DFT results

crystal; symmetry; case; theory; result
CaIr2Al9; I41/amd; 193Ir Mössbauer spectroscopy; r2SCAN meta-GGA; "quadrupole splitting (Ir) 2.07 mm/s; field gradient Vzz (Ir) 12.5 ×10²¹ V/m²; field gradient's asymmetry (Ir) 0.66"
NiCu4Au2; I4/mmm; 197Au Mössbauer spectrum; r2SCAN meta-GGA; "quadrupole splitting (Au) 2.12 mm/s; field gradient Vzz (Au) 19.4 ×10²¹ V/m²; field gradient's asymmetry (Au) 0.42"
Sr2Ni3IrAs4; P-4m2; 193Ir Mössbauer spectroscopy; r2SCAN meta-GGA; "quadrupole splitting (Ir) -1.27 mm/s; field gradient Vzz (Ir) -8.25 ×10²¹ V/m²; field gradient's asymmetry (Ir) 0.00"
V4Pt5Au; P4/mmm; 197Au Mössbauer spectroscopy; r2SCAN meta-GGA; "quadrupole splitting (Au) 1.05 mm/s; field gradient Vzz (Au) 9.85 ×10²¹ V/m²; field gradient's asymmetry (Au) 0.00"
Y4Au2In5; P2/m; 197Au Mössbauer spectroscopy; r2SCAN meta-GGA; "quadrupole splitting (Au) 2.63 mm/s; field gradient Vzz (Au) 23.3 ×10²¹ V/m²; field gradient's asymmetry (Au) 0.63"
La4CoAu2; C2/m; 197Au Mössbauer spectrum; r2SCAN meta-GGA; "quadrupole splitting (Au) 1.33 mm/s; field gradient Vzz (Au) 12.1 ×10²¹ V/m²; field gradient's asymmetry (Au) 0.48"
La3Ir2Si4; C2/m; 193Ir Mössbauer spectroscopy; r2SCAN meta-GGA; "quadrupole splitting (Ir) 2.14 mm/s; field gradient Vzz (Ir) 13.0 ×10²¹ V/m²; field gradient's asymmetry (Ir) 0.64"
Ba8Ag3Au2; Cmmm; 197Au Mössbauer spectroscopy; r2SCAN meta-GGA; "quadrupole splitting (Au) 0.58 mm/s; field gradient Vzz (Au) 5.14 ×10²¹ V/m²; field gradient's asymmetry (Au) 0.66"
Ba5Au2; C2/c; 197Au Mössbauer spectroscopy; r2SCAN meta-GGA; "quadrupole splitting (Au) 1.92 mm/s; field gradient Vzz (Au) 16.8 ×10²¹ V/m²; field gradient's asymmetry (Au) 0.68"
Sr2AuGe; P4/mmm; 197Au Mössbauer spectrum; r2SCAN meta-GGA; "quadrupole splitting (Au) 0.11 mm/s; field gradient Vzz (Au) 1.02 ×10²¹ V/m²; field gradient's asymmetry (Au) 0.00"
La2MnAuC; P4/mmm; 197Au Mössbauer spectroscopy; r2SCAN meta-GGA; "quadrupole splitting (Au) 0.74 mm/s; field gradient Vzz (Au) 7.02 ×10²¹ V/m²; field gradient's asymmetry (Au) 0.00"
CsIrPbH6; P3m1; 193Ir Mössbauer spectrum; r2SCAN meta-GGA; "quadrupole splitting (Ir) -1.23 mm/s; field gradient Vzz (Ir) -8.01 ×10²¹ V/m²; field gradient's asymmetry (Ir) 0.00"
LaZrTiIr2; I-4m2; 193Ir Mössbauer spectroscopy; r2SCAN meta-GGA; "quadrupole splitting (Ir) -3.49 mm/s; field gradient Vzz (Ir) -22.4 ×10²¹ V/m²; field gradient's asymmetry (Ir) 0.24"
Mg4IrCu; I422; 193Ir Mössbauer spectrum; r2SCAN meta-GGA; "quadrupole splitting (Ir) -3.41 mm/s; field gradient Vzz (Ir) -22.1 ×10²¹ V/m²; field gradient's asymmetry (Ir) 0.00"
TiTaCo2Ir2Zn2; P-4m2; 193Ir Mössbauer spectroscopy; r2SCAN meta-GGA; "quadrupole splitting (Ir) 0.19 mm/s; field gradient Vzz (Ir) 1.08 ×10²¹ V/m²; field gradient's asymmetry (Ir) 0.83"
Ca8Rh2Ir; Cm; 193Ir Mössbauer spectroscopy; r2SCAN meta-GGA; "quadrupole splitting (Ir) -0.99 mm/s; field gradient Vzz (Ir) -5.71 ×10²¹ V/m²; field gradient's asymmetry (Ir) 0.90"
La2Rh4IrB4; Fmmm; 193Ir Mössbauer spectroscopy; r2SCAN meta-GGA; "quadrupole splitting (Ir) 3.51 mm/s; field gradient Vzz (Ir) 20.2 ×10²¹ V/m²; field gradient's asymmetry (Ir) 0.91"
Ir2TiGe; I4/mmm; 193Ir Mössbauer spectroscopy; r2SCAN meta-GGA; "quadrupole splitting (Ir) 0.63 mm/s; field gradient Vzz (Ir) 4.10 ×10²¹ V/m²; field gradient's asymmetry (Ir) 0.00"
LaIr2P2; I4/mmm; 193Ir Mössbauer spectroscopy; r2SCAN meta-GGA; "quadrupole splitting (Ir) 0.88 mm/s; field gradient Vzz (Ir) 5.71 ×10²¹ V/m²; field gradient's asymmetry (Ir) 0.00"
Y2IrSn6; Cmmm; 193Ir Mössbauer spectrum; r2SCAN meta-GGA; "quadrupole splitting (Ir) -0.62 mm/s; field gradient Vzz (Ir) -3.97 ×10²¹ V/m²; field gradient's asymmetry (Ir) 0.28"
Pd2AuGa; P4/mmm; 197Au Mössbauer spectroscopy; r2SCAN meta-GGA; "quadrupole splitting (Au) -1.85 mm/s; field gradient Vzz (Au) -17.4 ×10²¹ V/m²; field gradient's asymmetry (Au) 0.00"
Y2IrAu; P4/mmm; 197Au Mössbauer spectroscopy; r2SCAN meta-GGA; quadrupole splitting (Au) 0.12 mm/s
Mg3Au2Zn7; R-3m; 197Au Mössbauer spectrum; r2SCAN meta-GGA; "quadrupole splitting (Au) -0.71 mm/s; field gradient Vzz (Au) -6.69 ×10²¹ V/m²; field gradient's asymmetry (Au) 0.00"
RhAuSn4; P4/mmm; 197Au Mössbauer spectroscopy; r2SCAN meta-GGA; "quadrupole splitting (Au) -0.13 mm/s; field gradient Vzz (Au) -1.22 ×10²¹ V/m²; field gradient's asymmetry (Au) 0.00"